Simulation summary

TiW2 in C2/m, (100) surface, 7.8 Å film by DFT-PBE → work function φ 3.68 eV
(11-20)-oriented ordered CdSe0.5Te0.5 surface in P3m1, trigonal, 6.6 Å thick by DFT (LDA) → computed Eg 1.67 eV